Simulation summary

[r²SCAN] Mo3B (space group No. 63): temperature coefficient of resistance (TCR) at room temperature = 0.38 % per K, specific electrical resistance at 77 K = 6.4 μΩ cm, resistivity of a 8 nm nanowire along the most favorable of the three axes at room temperature = 47 μΩ cm, current-weighted MFP at room temperature = 2.6 nm, Drude scattering time τ at room temperature = 5.3 fs, Wiedemann–Franz electronic thermal conductivity at room temperature = 15 W m-1 K-1
[r²SCAN] Ga2Ni4La3 (space group No. 12): temperature coefficient of resistance (TCR) at room temperature = 0.35 % per K, specific electrical resistance at 77 K = 20 μΩ cm, resistivity of a 8 nm nanowire along the most favorable of the three axes at room temperature = 79 μΩ cm, current-weighted MFP at room temperature = 2.0 nm, Drude scattering time τ at room temperature = 6.1 fs, Wiedemann–Franz electronic thermal conductivity at room temperature = 7.4 W m-1 K-1
[PBEsol + spin-orbit coupling] PtBiSe (space group No. 198): temperature coefficient of resistance (TCR) at room temperature = 0.35 % per K, specific electrical resistance at 77 K = 10 μΩ cm, resistivity of a 8 nm nanowire along the most favorable of the three axes at room temperature = 86 μΩ cm, current-weighted MFP at room temperature = 5.2 nm, Drude scattering time τ at room temperature = 8.6 fs, Wiedemann–Franz electronic thermal conductivity at room temperature = 14 W m-1 K-1
[r²SCAN] Ti2Ge (space group No. 189): temperature coefficient of resistance (TCR) at room temperature = 0.39 % per K, specific electrical resistance at 77 K = 3.7 μΩ cm, resistivity of a 8 nm nanowire along the most favorable of the three axes at room temperature = 22 μΩ cm, current-weighted MFP at room temperature = 6.8 nm, Drude scattering time τ at room temperature = 19 fs, Wiedemann–Franz electronic thermal conductivity at room temperature = 20 W m-1 K-1
[r²SCAN] Zn3Ni2Ca2 (space group No. 12): temperature coefficient of resistance (TCR) at room temperature = 0.35 % per K, specific electrical resistance at 77 K = 3.1 μΩ cm, resistivity of a 8 nm nanowire along the most favorable of the three axes at room temperature = 24 μΩ cm, current-weighted MFP at room temperature = 7.9 nm, Drude scattering time τ at room temperature = 13 fs, Wiedemann–Franz electronic thermal conductivity at room temperature = 41 W m-1 K-1
[r²SCAN] Hf2N (space group P-3m1): temperature coefficient of resistance (TCR) at room temperature = 0.39 % per K, specific electrical resistance at 77 K = 5.9 μΩ cm, resistivity of a 8 nm nanowire along the most favorable of the three axes at room temperature = 48 μΩ cm, current-weighted MFP at room temperature = 3.3 nm, Drude scattering time τ at room temperature = 6.8 fs, Wiedemann–Franz electronic thermal conductivity at room temperature = 18 W m-1 K-1
[GGA-PBEsol] Sc5Ge4 (space group No. 62): temperature coefficient of resistance (TCR) at room temperature = 0.36 % per K, specific electrical resistance at 77 K = 26 μΩ cm, resistivity of a 8 nm nanowire along the most favorable of the three axes at room temperature = 120 μΩ cm, current-weighted MFP at room temperature = 2.5 nm, Drude scattering time τ at room temperature = 10 fs, Wiedemann–Franz electronic thermal conductivity at room temperature = 4.6 W m-1 K-1
[PBEsol + spin-orbit coupling] Sn2RhCa (space group No. 63): temperature coefficient of resistance (TCR) at room temperature = 0.35 % per K, specific electrical resistance at 77 K = 3.7 μΩ cm, resistivity of a 8 nm nanowire along the most favorable of the three axes at room temperature = 30 μΩ cm, current-weighted MFP at room temperature = 9.9 nm, Drude scattering time τ at room temperature = 15 fs, Wiedemann–Franz electronic thermal conductivity at room temperature = 36 W m-1 K-1
[r²SCAN] NiLaP (space group No. 194): temperature coefficient of resistance (TCR) at room temperature = 0.37 % per K, specific electrical resistance at 77 K = 10 μΩ cm, resistivity of a 8 nm nanowire along the most favorable of the three axes at room temperature = 71 μΩ cm, current-weighted MFP at room temperature = 4.6 nm, Drude scattering time τ at room temperature = 13 fs, Wiedemann–Franz electronic thermal conductivity at room temperature = 11 W m-1 K-1
[PBEsol + spin-orbit coupling] AlHf2N MAX phase (space group No. 194): temperature coefficient of resistance (TCR) at room temperature = 0.40 % per K, specific electrical resistance at 77 K = 2.4 μΩ cm, resistivity of a 8 nm nanowire along the most favorable of the three axes at room temperature = 33 μΩ cm, current-weighted MFP at room temperature = 8.7 nm, Drude scattering time τ at room temperature = 15 fs, Wiedemann–Franz electronic thermal conductivity at room temperature = 37 W m-1 K-1
[r²SCAN] Ru2LaB2 (space group No. 70): temperature coefficient of resistance (TCR) at room temperature = 0.40 % per K, specific electrical resistance at 77 K = 7.7 μΩ cm, resistivity of a 8 nm nanowire along the most favorable of the three axes at room temperature = 65 μΩ cm, current-weighted MFP at room temperature = 5.0 nm, Drude scattering time τ at room temperature = 11 fs, Wiedemann–Franz electronic thermal conductivity at room temperature = 13 W m-1 K-1
[r²SCAN] RhRu4Ti5 (space group No. 123): temperature coefficient of resistance (TCR) at room temperature = 0.38 % per K, specific electrical resistance at 77 K = 2.6 μΩ cm, resistivity of a 8 nm nanowire along the most favorable of the three axes at room temperature = 37 μΩ cm, current-weighted MFP at room temperature = 11 nm, Drude scattering time τ at room temperature = 15 fs, Wiedemann–Franz electronic thermal conductivity at room temperature = 35 W m-1 K-1
[r²SCAN] Ca3Zn3Al (space group Cmcm): temperature coefficient of resistance (TCR) at room temperature = 0.36 % per K, specific electrical resistance at 77 K = 5.7 μΩ cm, resistivity of a 8 nm nanowire along the most favorable of the three axes at room temperature = 31 μΩ cm, current-weighted MFP at room temperature = 6.4 nm, Drude scattering time τ at room temperature = 12 fs, Wiedemann–Franz electronic thermal conductivity at room temperature = 22 W m-1 K-1
[r²SCAN] ZnPdNiCa2 (space group No. 44): temperature coefficient of resistance (TCR) at room temperature = 0.35 % per K, specific electrical resistance at 77 K = 2.0 μΩ cm, resistivity of a 8 nm nanowire along the most favorable of the three axes at room temperature = 15 μΩ cm, current-weighted MFP at room temperature = 12 nm, Drude scattering time τ at room temperature = 18 fs, Wiedemann–Franz electronic thermal conductivity at room temperature = 65 W m-1 K-1
[r²SCAN] Zn6Mg6La (space group No. 71): temperature coefficient of resistance (TCR) at room temperature = 0.36 % per K, specific electrical resistance at 77 K = 2.1 μΩ cm, resistivity of a 8 nm nanowire along the most favorable of the three axes at room temperature = 15 μΩ cm, current-weighted MFP at room temperature = 16 nm, Drude scattering time τ at room temperature = 17 fs, Wiedemann–Franz electronic thermal conductivity at room temperature = 59 W m-1 K-1
[r²SCAN] Ag2LaSrGe2 (space group No. 164): temperature coefficient of resistance (TCR) at room temperature = 0.35 % per K, specific electrical resistance at 77 K = 11 μΩ cm, resistivity of a 8 nm nanowire along the most favorable of the three axes at room temperature = 57 μΩ cm, current-weighted MFP at room temperature = 5.3 nm, Drude scattering time τ at room temperature = 10 fs, Wiedemann–Franz electronic thermal conductivity at room temperature = 13 W m-1 K-1
[PBEsol + spin-orbit coupling] Pt2PdMg3Sc3 (space group No. 189): temperature coefficient of resistance (TCR) at room temperature = 0.35 % per K, specific electrical resistance at 77 K = 24 μΩ cm, resistivity of a 8 nm nanowire along the most favorable of the three axes at room temperature = 74 μΩ cm, current-weighted MFP at room temperature = 1.8 nm, Drude scattering time τ at room temperature = 5.1 fs, Wiedemann–Franz electronic thermal conductivity at room temperature = 6.2 W m-1 K-1
[r²SCAN] Ti6ON2 (space group P-31m): temperature coefficient of resistance (TCR) at room temperature = 0.44 % per K, specific electrical resistance at 77 K = 3.3 μΩ cm, resistivity of a 8 nm nanowire along the most favorable of the three axes at room temperature = 44 μΩ cm, current-weighted MFP at room temperature = 3.8 nm, Drude scattering time τ at room temperature = 11 fs, Wiedemann–Franz electronic thermal conductivity at room temperature = 15 W m-1 K-1
[PBEsol + spin-orbit coupling] Sn3Pt2IrY3 (space group No. 189): temperature coefficient of resistance (TCR) at room temperature = 0.35 % per K, specific electrical resistance at 77 K = 5.2 μΩ cm, resistivity of a 8 nm nanowire along the most favorable of the three axes at room temperature = 21 μΩ cm, current-weighted MFP at room temperature = 7.6 nm, Drude scattering time τ at room temperature = 16 fs, Wiedemann–Franz electronic thermal conductivity at room temperature = 26 W m-1 K-1
[PBEsol + spin-orbit coupling] TaTiN (space group No. 156): temperature coefficient of resistance (TCR) at room temperature = 0.43 % per K, specific electrical resistance at 77 K = 2.2 μΩ cm, resistivity of a 8 nm nanowire along the most favorable of the three axes at room temperature = 41 μΩ cm, current-weighted MFP at room temperature = 12 nm, Drude scattering time τ at room temperature = 24 fs, Wiedemann–Franz electronic thermal conductivity at room temperature = 32 W m-1 K-1
[PBEsol + spin-orbit coupling] IrBaGe3 (space group No. 107): temperature coefficient of resistance (TCR) at room temperature = 0.36 % per K, specific electrical resistance at 77 K = 5.0 μΩ cm, resistivity of a 8 nm nanowire along the most favorable of the three axes at room temperature = 36 μΩ cm, current-weighted MFP at room temperature = 8.2 nm, Drude scattering time τ at room temperature = 12 fs, Wiedemann–Franz electronic thermal conductivity at room temperature = 25 W m-1 K-1
[r²SCAN] molybdenum monophosphide (space group No. 109): temperature coefficient of resistance (TCR) at room temperature = 0.40 % per K, specific electrical resistance at 77 K = 2.7 μΩ cm, resistivity of a 8 nm nanowire along the most favorable of the three axes at room temperature = 33 μΩ cm, current-weighted MFP at room temperature = 4.5 nm, Drude scattering time τ at room temperature = 8.3 fs, Wiedemann–Franz electronic thermal conductivity at room temperature = 26 W m-1 K-1
[r²SCAN] In5RhDy (space group No. 123): temperature coefficient of resistance (TCR) at room temperature = 0.35 % per K, specific electrical resistance at 77 K = 2.8 μΩ cm, resistivity of a 8 nm nanowire along the most favorable of the three axes at room temperature = 29 μΩ cm, current-weighted MFP at room temperature = 13 nm, Drude scattering time τ at room temperature = 14 fs, Wiedemann–Franz electronic thermal conductivity at room temperature = 52 W m-1 K-1
[r²SCAN] CdTi2C MAX phase: temperature coefficient of resistance (TCR) at room temperature = 0.40 % per K, specific electrical resistance at 77 K = 2.1 μΩ cm, resistivity of a 8 nm nanowire along the most favorable of the three axes at room temperature = 20 μΩ cm, current-weighted MFP at room temperature = 9.5 nm, Drude scattering time τ at room temperature = 17 fs, Wiedemann–Franz electronic thermal conductivity at room temperature = 45 W m-1 K-1
[PBEsol + spin-orbit coupling] Mg2Pt (space group I4/mcm): temperature coefficient of resistance (TCR) at room temperature = 0.37 % per K, specific electrical resistance at 77 K = 1.4 μΩ cm, resistivity of a 8 nm nanowire along the most favorable of the three axes at room temperature = 35 μΩ cm, current-weighted MFP at room temperature = 22 nm, Drude scattering time τ at room temperature = 25 fs, Wiedemann–Franz electronic thermal conductivity at room temperature = 78 W m-1 K-1
[r²SCAN] Ta5Ge3 (space group No. 140): temperature coefficient of resistance (TCR) at room temperature = 0.36 % per K, specific electrical resistance at 77 K = 5.6 μΩ cm, resistivity of a 8 nm nanowire along the most favorable of the three axes at room temperature = 48 μΩ cm, current-weighted MFP at room temperature = 5.6 nm, Drude scattering time τ at room temperature = 9.2 fs, Wiedemann–Franz electronic thermal conductivity at room temperature = 22 W m-1 K-1
[PBEsol + spin-orbit coupling] Sb2Te (space group No. 63): temperature coefficient of resistance (TCR) at room temperature = 0.34 % per K, specific electrical resistance at 77 K = 4.7 μΩ cm, resistivity of a 8 nm nanowire along the most favorable of the three axes at room temperature = 27 μΩ cm, current-weighted MFP at room temperature = 5.0 nm, Drude scattering time τ at room temperature = 4.2 fs, Wiedemann–Franz electronic thermal conductivity at room temperature = 34 W m-1 K-1
[r²SCAN] CrB-type YGe (space group Cmcm): temperature coefficient of resistance (TCR) at room temperature = 0.36 % per K, specific electrical resistance at 77 K = 4.4 μΩ cm, resistivity of a 8 nm nanowire along the most favorable of the three axes at room temperature = 20 μΩ cm, current-weighted MFP at room temperature = 7.5 nm, Drude scattering time τ at room temperature = 12 fs, Wiedemann–Franz electronic thermal conductivity at room temperature = 26 W m-1 K-1
[PBEsol + spin-orbit coupling] SrPtSi (space group P213): temperature coefficient of resistance (TCR) at room temperature = 0.37 % per K, specific electrical resistance at 77 K = 4.7 μΩ cm, resistivity of a 8 nm nanowire along the most favorable of the three axes at room temperature = 63 μΩ cm, current-weighted MFP at room temperature = 15 nm, Drude scattering time τ at room temperature = 27 fs, Wiedemann–Franz electronic thermal conductivity at room temperature = 25 W m-1 K-1
[r²SCAN] ordered Zr0.125Ti0.875N (space group No. 225): temperature coefficient of resistance (TCR) at room temperature = 0.43 % per K, specific electrical resistance at 77 K = 1.7 μΩ cm, resistivity of a 8 nm nanowire along the most favorable of the three axes at room temperature = 25 μΩ cm, current-weighted MFP at room temperature = 3.4 nm, Drude scattering time τ at room temperature = 4.6 fs, Wiedemann–Franz electronic thermal conductivity at room temperature = 36 W m-1 K-1
[PBEsol + spin-orbit coupling] TaTi7N8 (space group No. 225): temperature coefficient of resistance (TCR) at room temperature = 0.42 % per K, specific electrical resistance at 77 K = 1.5 μΩ cm, resistivity of a 8 nm nanowire along the most favorable of the three axes at room temperature = 22 μΩ cm, current-weighted MFP at room temperature = 3.5 nm, Drude scattering time τ at room temperature = 4.6 fs, Wiedemann–Franz electronic thermal conductivity at room temperature = 41 W m-1 K-1
[r²SCAN] Zr2TaNbGe2 (space group Immm): temperature coefficient of resistance (TCR) at room temperature = 0.37 % per K, specific electrical resistance at 77 K = 2.6 μΩ cm, resistivity of a 8 nm nanowire along the most favorable of the three axes at room temperature = 35 μΩ cm, current-weighted MFP at room temperature = 9.4 nm, Drude scattering time τ at room temperature = 15 fs, Wiedemann–Franz electronic thermal conductivity at room temperature = 41 W m-1 K-1